First-principles data

## Pt9Pd2Sb [P4/mmm], neutral palladium-on-platinum antisite defect (Pd_Pt) (site 4 of 4), 24-atom cell, from the pure elements
HSE06 results
remark: doubtful: it includes the strain energy of another functional's geometry
formation energy: -0.3 eV

## W3Rh5 [Amm2], neutral vacant tungsten site (Va_W) (site 3 of 3), 32-atom cell, Rh-rich
r2SCAN results
formation energy: 1.7 eV

## ordered CdS0.2Te0.8 [I-4m2], neutral tellurium self-interstitial (Te_i), 30-atom cell, from the pure elements
HSE06 results
remark: doubtful: it includes the strain energy of another functional's geometry
formation energy: 1.9 eV

## In7P2As2Sb3 [I-4m2], neutral vacant antimony site (Va_Sb) (site 2 of 2), 28-atom cell, from the pure elements
PET-OMat-S (machine-learned potential) results
formation energy: 1.8 eV

## NiZnAs [F-43m], neutral nickel-on-arsenic antisite defect (Ni_As), 24-atom cell, from the pure elements
MACE-MPA-0 (machine-learned potential) results
formation energy: 1.3 eV

## La2BiSbTe2 [P-4m2], neutral Bi-on-Te antisite, 24-atom cell, from the pure elements
r2SCAN+D3(BJ)-ATM results
formation energy: 2.2 eV

## BaIr2BP [I4mm], neutral vacant phosphorus site (Va_P), 25-atom cell, from the pure elements
PBEsol results
formation energy: 3.0 eV

## Hf2Ta2C3 [R3m], neutral hafnium self-interstitial (Hf_i), 28-atom cell, from the pure elements
r2SCAN+SOC results
remark: doubtful: it includes the strain energy of another functional's geometry
formation energy: 8.6 eV

## FeIrB [Fdd2], neutral carbon in an interstitial position (C_i), 24-atom cell, from the pure elements
HSE06 results
remark: doubtful: it includes the strain energy of another functional's geometry
formation energy: 3.0 eV

## Hf3Zr3NiSb2 [P31m], neutral Sb vacancy, 27-atom cell, from the pure elements
PBEsol results
formation energy: 4.5 eV

## Cs2TaOCl5 [I4mm], neutral cesium self-interstitial (Cs_i), 36-atom cell, from the pure elements
PET-OMat-S+D3(BJ) (machine-learned potential) results
formation energy: -1.2 eV

## Sc3NiGa3Si2 [P31m], neutral Ni-on-Si antisite, 27-atom cell, from the pure elements
LDA results
remark: doubtful: it includes the strain energy of another functional's geometry
formation energy: 0.0 eV